First-principles data

In(SeH)Se (Cc) by r²SCAN + spin-orbit coupling -> valence-band spin splitting 5 meV, linear-in-k valence-band spin-splitting parameter 0.16 eV Å, energy separation of the spin-split conduction bands 6 meV, linear spin-splitting coefficient of the conduction band 0.32 eV Å
CsTl₂MnBr₅ (I4/mcm) by r²SCAN+U+rVV10 -> mean local plus induced spin moment per Mn atom 5 μ_B
Ba₂RhPd₃In₄ (P4̄m2) by DFT (r2SCAN) -> V_zz at the Ba nucleus 1.43 ×10²¹ V/m², asymmetry parameter η of the Ba EFG tensor 0.30, size of the Ba NMR quadrupolar coupling C_Q 8.18 MHz, highest zero-field quadrupole resonance frequency of the Ba nuclei 4.15 MHz, V_zz at the Rh nucleus 0.86 ×10²¹ V/m², asymmetry parameter η of the Rh EFG tensor 0.00
YbMnCoGe₂ (I4̄m2) by DFT (r2SCAN) -> magnetic moment 0.46 μB per atom
Ag₂In₂Te₃S (C2) by hybrid DFT (HSE06) -> theoretical E_gap 1.06 eV
Mg₂NiAg (P4/mmm) by DFT (r2SCAN) -> ρλ along the worst axis 12.5 ×10⁻¹⁶ Ω m², degree of transport spin polarisation 23 %
Cs₂BeF₄ (Pnma) by DFT (r2SCAN) -> NN Be–F separation 1.55 Å, NN Cs–F separation 2.97 Å
Cr₂XeF₁₀ (P1̄) by r²SCAN+U+rVV10 -> elastic constant C45 -0.9 GPa, elastic constant C46 -1.9 GPa, elastic constant C56 -2.5 GPa
FeCu₂Al₄ (I4/mmm) by DFT (r2SCAN) -> NN Fe–Al separation 2.45 Å, NN Cu–Al separation 2.53 Å
C13H14O6 (P-1) by r²SCAN+rVV10 shifted to the HSE06 gap -> direct absorption edge (α = 1 μm⁻¹) 4.43 eV, theoretical optical absorption onset relative to E_g 0.04 eV, direct absorption edge (α = 10 μm⁻¹) 4.59 eV, linear absorption coefficient (direct transitions, 589 nm) 0.00 per μm, ideal solar cell efficiency η (thickness L = 0.5 μm, direct absorption) 0.0 %
RbTl₂PuF₆ (P2₁/c) by r²SCAN+U -> Pu-site μ_spin magnitude (incl. SOC) 4.23 μ_B, total spin moment M_spin with spin–orbit coupling (SOC) 4.86 μB per formula unit
Pt₂Cu₃Ga (C2/c) by DFT (r2SCAN) -> CIE 1976 lightness 82, CIE a* 0.00, CIELAB b* (+ yellow, − blue) 5, CIELAB chroma C* 5